Relaxed structures from a DFT study of Au on Ge's site at the 30° Shockley partial in Ge (Fd-3m)

They can include metastable forms and reference structures, such as a clean host or a free molecule. Learned potentials proposed many of the starting structures, and made any amorphous part.

The defect in the perfect supercell (AuGe575, charge -3), relaxed in r2SCAN:
576
Lattice="20.8635 -19.6703 0 20.8635 19.6703 0 0 0 16.0607" pbc="T T T"
Ge 20.862 -17.215 0
Ge 23.178 -16.393 0.001
Ge 16.228 -13.934 0.001
Ge 23.183 -13.934 0.001
Ge 18.545 -13.113 0
Ge 25.498 -13.113 0
Ge 11.591 -10.655 0
Ge 18.547 -10.655 0.001
Ge 25.505 -10.653 0.002
Ge 13.909 -9.835 0
Ge 20.865 -9.836 0
Ge 13.91 -7.376 -0.001
Ge 20.864 -7.378 0
Ge 27.802 -7.368 0.021
Ge 9.272 -6.554 -0.001
Ge 16.227 -6.557 0
Ge 23.181 -6.56 0.001
Ge 9.273 -4.096 0
Ge 16.229 -4.098 0
Ge 23.189 -4.101 0.001
Ge 4.63 -3.278 0
Ge 11.591 -3.275 0
Ge 18.549 -3.281 0
Ge 4.634 -0.819 0
Ge 11.592 -0.816 0
Ge 18.549 -0.823 0
Ge 25.508 -0.825 0
Ge 32.441 -0.807 0.02
Ge 6.952 0.002 0.001
Ge 13.91 0.005 0
Ge 20.867 -0.001 0
Ge 6.956 2.46 -0.001
Ge 13.91 2.464 -0.001
Ge 20.864 2.458 0
Ge 27.821 2.454 0
Ge 34.772 2.455 0.001
Ge 9.274 3.286 0.001
Ge 16.23 3.282 -0.001
Ge 23.183 3.278 0
Ge 30.137 3.283 0
Ge 37.089 3.279 -0.001
Ge 16.222 5.739 -0.002
Ge 23.18 5.738 -0.001
Ge 30.134 5.74 0
Ge 11.594 6.583 -0.001
Ge 18.541 6.564 0.001
Ge 25.499 6.558 0
Ge 32.454 6.557 -0.001
Ge 25.497 9.017 -0.001
Ge 20.854 9.838 0
Ge 27.815 9.839 0
Ge 13.931 9.865 0.034
Ge 27.818 12.298 -0.001
Ge 16.202 13.082 0.031
Ge 23.177 13.112 -0.001
Ge 23.176 15.571 -0.001
Ge 20.856 19.665 0.001
Ge 19.699 -16.396 2.007
Ge 19.703 -13.937 2.008
Ge 26.665 -13.928 2.006
Ge 15.066 -13.113 2.008
Ge 22.02 -13.115 2.008
Ge 15.068 -10.655 2.008
Ge 22.023 -10.657 2.009
Ge 28.988 -10.643 2
Ge 10.431 -9.833 2.007
Ge 17.386 -9.835 2.008
Ge 24.339 -9.835 2.008
Ge 10.433 -7.375 2.005
Ge 17.385 -7.377 2.008
Ge 24.323 -7.375 2.02
Ge 31.313 -7.358 1.98
Ge 12.749 -6.555 2.006
Ge 19.704 -6.561 2.007
Ge 26.634 -6.562 2.016
Ge 33.657 -6.588 1.989
Ge 5.793 -4.095 2.007
Ge 12.751 -4.096 2.007
Ge 19.709 -4.103 2.007
Ge 26.668 -4.101 2.009
Ge 33.601 -4.121 1.978
Ge 8.112 -3.276 2.008
Ge 15.069 -3.277 2.007
Ge 22.027 -3.282 2.007
Ge 28.993 -3.289 1.992
Ge 35.92 -3.295 1.993
Ge 1.158 -0.821 2.007
Ge 8.114 -0.818 2.008
Ge 15.07 -0.818 2.007
Ge 22.027 -0.823 2.007
Ge 28.983 -0.826 2.009
Ge 35.923 -0.834 2
Ge 3.475 0.002 2.008
Ge 10.432 0.003 2.009
Ge 17.39 -0.002 2.007
Ge 24.346 -0.003 2.006
Ge 31.291 0.026 2.015
Ge 38.24 -0.009 2.004
Ge 3.479 2.46 2.007
Ge 10.434 2.461 2.008
Ge 17.387 2.456 2.007
Ge 24.343 2.456 2.007
Ge 31.286 2.476 2.019
Ge 38.246 2.451 2.006
Ge 5.797 3.283 2.008
Ge 12.751 3.285 2.008
Ge 19.705 3.279 2.007
Ge 26.662 3.277 2.007
Ge 33.611 3.28 2.007
Ge 12.753 5.743 2.003
Ge 19.701 5.739 2.006
Ge 26.659 5.736 2.007
Ge 33.612 5.737 2.009
Ge 15.082 6.538 2.026
Ge 8.119 6.568 2.004
Ge 22.02 6.559 2.007
Ge 28.976 6.561 2.007
Ge 15.072 8.986 2.011
Ge 22.019 9.018 2.006
Ge 28.975 9.019 2.007
Ge 17.382 9.838 2.015
Ge 24.338 9.837 2.007
Ge 10.444 9.851 1.994
Ge 17.412 12.3 2.008
Ge 24.341 12.296 2.006
Ge 19.724 13.108 2.024
Ge 26.658 13.117 2.006
Ge 19.699 15.568 2.002
Ge 22.015 16.39 2.008
Ge 20.862 -17.215 4.015
Ge 23.18 -16.392 4.015
Ge 16.224 -13.938 4.015
Ge 23.184 -13.933 4.015
Ge 18.541 -13.116 4.016
Ge 25.503 -13.11 4.014
Ge 11.589 -10.653 4.016
Ge 18.543 -10.657 4.016
Ge 25.506 -10.65 4.015
Ge 13.907 -9.834 4.015
Ge 20.861 -9.837 4.016
Ge 27.826 -9.83 4.011
Ge 13.906 -7.376 4.014
Ge 20.852 -7.378 4.022
Ge 27.824 -7.37 4.011
Ge 9.276 -6.554 4.013
Ge 16.222 -6.557 4.014
Ge 23.166 -6.559 4.024
Ge 30.151 -6.564 3.999
Ge 9.274 -4.096 4.015
Ge 16.228 -4.099 4.015
Ge 23.185 -4.1 4.017
Ge 30.142 -4.103 4.01
Ge 37.08 -4.108 4.007
Ge 4.635 -3.276 4.016
Ge 11.591 -3.276 4.015
Ge 18.548 -3.284 4.013
Ge 25.505 -3.281 4.014
Ge 32.466 -3.29 3.997
Ge 4.638 -0.817 4.016
Ge 11.593 -0.818 4.016
Ge 18.549 -0.828 4.012
Ge 25.501 -0.822 4.017
Ge 32.448 -0.827 4.011
Ge 39.402 -0.828 4.013
Ge 6.955 0.005 4.016
Ge 13.911 0.002 4.016
Ge 20.866 -0.002 4.013
Ge 27.821 -0.004 4.014
Ge 34.769 -0.009 4.011
Ge 6.959 2.464 4.015
Ge 13.912 2.46 4.015
Ge 20.865 2.456 4.014
Ge 27.818 2.457 4.017
Ge 34.768 2.451 4.014
Ge 9.276 3.287 4.015
Ge 16.237 3.263 4.024
Ge 23.183 3.278 4.013
Ge 30.131 3.294 4.022
Ge 37.086 3.273 4.014
Ge 9.279 5.746 4.013
Ge 16.235 5.715 4.025
Ge 23.182 5.737 4.013
Ge 30.129 5.749 4.021
Ge 11.598 6.568 4.014
Ge 18.547 6.555 4.019
Ge 25.5 6.558 4.014
Ge 32.451 6.559 4.016
Ge 11.597 9.029 4.008
Ge 18.545 9.016 4.015
Ge 25.5 9.017 4.013
Ge 13.922 9.839 4.012
Ge 20.865 9.835 4.019
Ge 27.816 9.843 4.013
Ge 13.898 12.301 4.019
Ge 20.885 12.295 4.023
Ge 27.823 12.3 4.011
Ge 16.227 13.101 4.011
Ge 23.197 13.113 4.023
Ge 23.181 15.572 4.015
Ge 18.537 16.382 4.013
Ge 20.857 19.666 4.015
Ge 19.7 -16.396 6.023
Ge 19.704 -13.936 6.023
Ge 26.665 -13.927 6.023
Ge 15.064 -13.116 6.022
Ge 22.022 -13.114 6.023
Ge 15.065 -10.657 6.023
Ge 22.025 -10.655 6.023
Ge 28.985 -10.644 6.023
Ge 10.43 -9.831 6.023
Ge 17.382 -9.836 6.023
Ge 24.343 -9.834 6.023
Ge 10.432 -7.373 6.023
Ge 17.374 -7.378 6.023
Ge 24.343 -7.374 6.023
Ge 31.299 -7.367 6.023
Ge 12.749 -6.555 6.023
Ge 19.688 -6.559 6.023
Ge 26.666 -6.56 6.023
Ge 33.626 -6.565 6.023
Ge 5.798 -4.095 6.023
Ge 12.75 -4.098 6.023
Ge 19.705 -4.101 6.023
Ge 26.666 -4.1 6.023
Ge 33.605 -4.104 6.022
Ge 8.115 -3.274 6.023
Ge 15.068 -3.278 6.023
Ge 22.023 -3.279 6.023
Ge 28.988 -3.286 6.023
Ge 35.928 -3.292 6.022
Ge 1.157 -0.822 6.023
Ge 8.117 -0.816 6.023
Ge 15.071 -0.821 6.023
Ge 22.023 -0.821 6.023
Ge 28.98 -0.826 6.022
Ge 35.924 -0.831 6.022
Ge 3.475 0.001 6.023
Ge 10.434 0.006 6.023
Ge 17.394 -0.016 6.023
Ge 24.341 0 6.023
Ge 31.299 -0.005 6.022
Ge 38.243 -0.009 6.023
Ge 17.396 2.435 6.023
Ge 3.479 2.46 6.023
Ge 10.436 2.465 6.023
Ge 24.34 2.459 6.023
Ge 31.29 2.456 6.022
Ge 38.246 2.451 6.023
Ge 5.797 3.284 6.023
Ge 12.755 3.285 6.023
Ge 19.708 3.274 6.023
Ge 26.658 3.279 6.023
Ge 33.61 3.275 6.022
Ge 12.754 5.744 6.023
Ge 19.708 5.733 6.023
Ge 26.657 5.739 6.023
Ge 33.609 5.734 6.022
Ge 8.12 6.566 6.023
Ge 15.077 6.555 6.024
Ge 22.026 6.555 6.023
Ge 28.97 6.575 6.023
Ge 15.065 9.016 6.024
Ge 22.027 9.014 6.023
Ge 28.972 9.028 6.023
Ge 10.444 9.843 6.023
Ge 17.386 9.836 6.023
Ge 24.344 9.836 6.023
Ge 17.385 12.298 6.022
Ge 24.364 12.296 6.023
Ge 19.708 13.108 6.023
Ge 26.674 13.117 6.023
Ge 19.7 15.569 6.023
Ge 22.018 16.389 6.023
Ge 20.862 -17.215 8.031
Ge 23.18 -16.392 8.03
Ge 16.224 -13.938 8.03
Ge 23.184 -13.933 8.03
Ge 18.542 -13.116 8.03
Ge 25.502 -13.11 8.031
Ge 11.589 -10.653 8.03
Ge 18.544 -10.657 8.029
Ge 25.506 -10.65 8.031
Ge 13.907 -9.834 8.03
Ge 20.861 -9.837 8.029
Ge 27.826 -9.83 8.035
Ge 13.906 -7.376 8.031
Ge 20.853 -7.378 8.024
Ge 27.824 -7.37 8.035
Ge 9.276 -6.554 8.033
Ge 16.222 -6.557 8.032
Ge 23.167 -6.559 8.023
Ge 30.151 -6.564 8.048
Ge 9.274 -4.096 8.031
Ge 16.228 -4.098 8.031
Ge 23.185 -4.1 8.029
Ge 30.143 -4.103 8.036
Ge 37.08 -4.108 8.038
Ge 4.635 -3.276 8.03
Ge 11.591 -3.276 8.031
Ge 18.548 -3.284 8.033
Ge 25.505 -3.281 8.031
Ge 32.466 -3.289 8.046
Ge 4.638 -0.817 8.03
Ge 11.593 -0.818 8.031
Ge 18.549 -0.827 8.034
Ge 25.502 -0.821 8.028
Ge 32.448 -0.827 8.034
Ge 39.403 -0.828 8.033
Ge 6.955 0.005 8.03
Ge 13.911 0.002 8.031
Ge 20.866 -0.002 8.032
Ge 27.821 -0.004 8.031
Ge 34.769 -0.009 8.034
Ge 6.959 2.464 8.031
Ge 13.912 2.46 8.031
Ge 20.865 2.457 8.032
Ge 27.818 2.457 8.029
Ge 34.767 2.451 8.03
Ge 9.276 3.287 8.031
Ge 16.237 3.264 8.023
Ge 23.183 3.278 8.032
Ge 30.131 3.294 8.022
Ge 37.086 3.273 8.031
Ge 9.279 5.747 8.033
Ge 16.235 5.716 8.023
Ge 23.181 5.737 8.033
Ge 30.129 5.749 8.024
Ge 11.598 6.569 8.033
Ge 18.547 6.556 8.027
Ge 25.499 6.558 8.032
Ge 32.451 6.559 8.029
Ge 11.597 9.029 8.039
Ge 18.545 9.016 8.031
Ge 25.5 9.017 8.032
Ge 13.922 9.84 8.035
Ge 20.865 9.835 8.027
Ge 27.816 9.843 8.033
Ge 13.898 12.302 8.027
Ge 20.885 12.295 8.021
Ge 27.823 12.3 8.034
Ge 16.227 13.101 8.034
Ge 23.198 13.113 8.022
Ge 23.182 15.572 8.03
Ge 18.537 16.382 8.032
Ge 20.857 19.666 8.031
Ge 19.699 -16.396 10.038
Ge 19.703 -13.937 10.037
Ge 26.665 -13.928 10.039
Ge 15.066 -13.112 10.037
Ge 22.02 -13.115 10.037
Ge 15.068 -10.654 10.037
Ge 22.023 -10.656 10.036
Ge 28.988 -10.643 10.046
Ge 10.431 -9.833 10.039
Ge 17.386 -9.835 10.038
Ge 24.339 -9.835 10.038
Ge 10.433 -7.375 10.04
Ge 17.385 -7.376 10.038
Ge 24.323 -7.375 10.026
Ge 12.749 -6.555 10.04
Ge 19.704 -6.56 10.038
Ge 26.635 -6.561 10.031
Ge 5.793 -4.095 10.039
Ge 12.751 -4.097 10.039
Ge 19.709 -4.103 10.039
Ge 26.667 -4.101 10.037
Ge 8.112 -3.276 10.038
Ge 15.069 -3.277 10.039
Ge 22.027 -3.281 10.039
Ge 1.159 -0.821 10.038
Ge 8.114 -0.818 10.038
Ge 15.07 -0.818 10.039
Ge 22.027 -0.822 10.039
Ge 28.982 -0.826 10.036
Ge 35.923 -0.834 10.045
Ge 3.475 0.002 10.037
Ge 10.432 0.004 10.038
Ge 17.39 -0.001 10.04
Ge 24.346 -0.003 10.039
Ge 31.29 0.027 10.029
Ge 38.24 -0.008 10.041
Ge 3.479 2.46 10.038
Ge 10.434 2.462 10.039
Ge 17.387 2.456 10.04
Ge 24.343 2.456 10.039
Ge 31.286 2.477 10.025
Ge 38.246 2.451 10.039
Ge 5.797 3.283 10.039
Ge 12.751 3.286 10.038
Ge 19.705 3.28 10.039
Ge 26.661 3.277 10.038
Ge 33.611 3.28 10.037
Ge 12.753 5.744 10.043
Ge 19.701 5.739 10.04
Ge 26.659 5.736 10.038
Ge 33.612 5.737 10.036
Ge 15.081 6.54 10.022
Ge 8.119 6.568 10.042
Ge 22.02 6.559 10.039
Ge 28.976 6.561 10.038
Ge 15.071 8.988 10.037
Ge 22.019 9.018 10.04
Ge 28.975 9.019 10.039
Ge 17.382 9.839 10.031
Ge 24.338 9.837 10.038
Ge 17.413 12.301 10.036
Ge 24.341 12.297 10.039
Ge 19.725 13.108 10.021
Ge 26.658 13.117 10.04
Ge 19.699 15.568 10.043
Ge 22.016 16.39 10.038
Ge 31.313 -7.358 10.067
Ge 33.657 -6.587 10.057
Ge 33.602 -4.12 10.065
Ge 28.993 -3.289 10.053
Ge 35.921 -3.295 10.052
Ge 10.444 9.851 10.053
Ge 20.862 -17.215 12.046
Ge 23.178 -16.394 12.045
Ge 16.228 -13.933 12.044
Ge 23.183 -13.935 12.044
Ge 18.546 -13.112 12.046
Ge 25.498 -13.113 12.046
Ge 11.59 -10.655 12.046
Ge 18.548 -10.654 12.045
Ge 25.505 -10.653 12.044
Ge 13.908 -9.835 12.046
Ge 20.866 -9.836 12.046
Ge 13.91 -7.376 12.046
Ge 20.864 -7.377 12.045
Ge 27.803 -7.368 12.025
Ge 9.272 -6.554 12.046
Ge 16.227 -6.557 12.046
Ge 23.181 -6.559 12.045
Ge 9.273 -4.096 12.046
Ge 16.229 -4.098 12.046
Ge 23.189 -4.1 12.045
Ge 4.631 -3.277 12.046
Ge 11.591 -3.275 12.046
Ge 18.549 -3.281 12.046
Ge 25.51 -3.284 12.048
Ge 4.634 -0.819 12.046
Ge 11.592 -0.816 12.046
Ge 18.549 -0.823 12.046
Ge 25.508 -0.824 12.046
Ge 32.44 -0.805 12.023
Ge 39.404 -0.828 12.049
Ge 6.952 0.003 12.045
Ge 13.91 0.005 12.046
Ge 20.867 -0.001 12.046
Ge 27.827 -0.005 12.047
Ge 6.956 2.461 12.047
Ge 13.91 2.464 12.047
Ge 20.864 2.458 12.046
Ge 27.821 2.454 12.045
Ge 34.772 2.455 12.043
Ge 9.274 3.286 12.045
Ge 16.23 3.282 12.047
Ge 23.183 3.278 12.046
Ge 30.137 3.283 12.045
Ge 37.089 3.28 12.046
Ge 9.279 5.744 12.05
Ge 16.222 5.74 12.048
Ge 23.18 5.738 12.046
Ge 30.133 5.74 12.045
Ge 11.594 6.584 12.048
Ge 18.54 6.564 12.046
Ge 25.499 6.558 12.046
Ge 32.453 6.557 12.046
Ge 18.533 9.024 12.048
Ge 25.497 9.017 12.046
Ge 20.854 9.838 12.045
Ge 27.816 9.839 12.046
Ge 13.93 9.867 12.015
Ge 20.858 12.298 12.047
Ge 27.818 12.298 12.046
Ge 16.204 13.082 12.013
Ge 23.177 13.112 12.047
Ge 23.176 15.572 12.047
Ge 18.52 16.38 12.047
Ge 20.856 19.665 12.045
Ge 27.818 -9.829 12.053
Ge 30.121 -6.585 12.082
Ge 30.166 -4.119 12.05
Ge 37.068 -4.122 12.067
Ge 32.475 -3.25 12.079
Ge 34.767 0 12.052
Ge 11.606 9.044 12.068
Ge 13.891 12.307 12.09
Ge 33.609 -4.138 14.05
Ge 19.711 -16.379 14.053
Ge 26.649 -13.951 14.053
Ge 19.713 -13.924 14.053
Ge 15.067 -13.114 14.053
Ge 22.028 -13.107 14.053
Ge 15.069 -10.656 14.053
Ge 22.031 -10.65 14.053
Ge 28.976 -10.678 14.054
Ge 10.431 -9.833 14.053
Ge 17.387 -9.836 14.053
Ge 24.347 -9.831 14.053
Ge 31.261 -9.801 14.054
Ge 10.432 -7.375 14.053
Ge 17.387 -7.377 14.053
Ge 24.345 -7.372 14.053
Ge 31.333 -7.36 14.055
Ge 12.75 -6.555 14.053
Ge 19.704 -6.56 14.053
Ge 26.663 -6.565 14.053
Au 33.608 -6.552 14.054
Ge 5.793 -4.095 14.053
Ge 12.751 -4.097 14.053
Ge 19.709 -4.101 14.053
Ge 26.675 -4.104 14.053
Ge 8.111 -3.275 14.053
Ge 15.069 -3.277 14.053
Ge 22.028 -3.282 14.053
Ge 28.998 -3.291 14.053
Ge 35.887 -3.256 14.053
Ge 1.15 -0.828 14.053
Ge 8.114 -0.816 14.053
Ge 15.07 -0.818 14.053
Ge 22.028 -0.822 14.053
Ge 28.989 -0.83 14.053
Ge 35.953 -0.81 14.053
Ge 3.466 -0.008 14.053
Ge 10.432 0.006 14.054
Ge 17.39 -0.002 14.053
Ge 24.347 -0.003 14.053
Ge 31.305 0.003 14.052
Ge 38.256 0.022 14.053
Ge 3.469 2.448 14.053
Ge 10.434 2.465 14.054
Ge 17.387 2.456 14.053
Ge 24.343 2.456 14.053
Ge 31.292 2.457 14.053
Ge 38.263 2.473 14.053
Ge 5.783 3.267 14.054
Ge 12.751 3.291 14.054
Ge 19.705 3.281 14.053
Ge 26.662 3.277 14.053
Ge 33.613 3.276 14.053
Ge 12.751 5.75 14.054
Ge 19.699 5.741 14.053
Ge 26.658 5.736 14.053
Ge 33.613 5.734 14.053
Ge 8.094 6.543 14.054
Ge 15.068 6.58 14.054
Ge 22.019 6.559 14.053
Ge 28.975 6.561 14.053
Ge 15.042 9.039 14.054
Ge 22.016 9.019 14.053
Ge 28.975 9.019 14.053
Ge 17.367 9.847 14.054
Ge 24.336 9.837 14.053
Ge 17.353 12.309 14.053
Ge 24.341 12.296 14.053
Ge 19.68 13.104 14.053
Ge 26.657 13.116 14.053
Ge 19.69 15.564 14.053
Ge 22.007 16.384 14.053
Ge 30.119 -6.585 16.026
Ge 37.067 -4.122 16.039
Ge 32.476 -3.253 16.023
Ge 11.605 9.043 16.04
Ge 13.889 12.304 16.016
Ge 27.817 -9.829 16.054
Ge 30.166 -4.119 16.055
Ge 25.51 -3.285 16.059
Ge 39.403 -0.828 16.057
Ge 27.827 -0.006 16.058
Ge 34.766 -0.001 16.053
Ge 9.279 5.744 16.057
Ge 18.533 9.024 16.059
Ge 20.858 12.298 16.059
Ge 18.519 16.379 16.059
